Within HISS, V_O + N near the interface of a-HfO₂ on a-In₂O₃ (a-In₂O₃ side of interface 1, d = 6.5 Å) (remark: one site in one model; shallow levels aren't counted; includes a wider rearrangement of the stack) is found to have a lowest-formation-energy charge state across the whole amorphous In₂O₃ band gap of 4 e.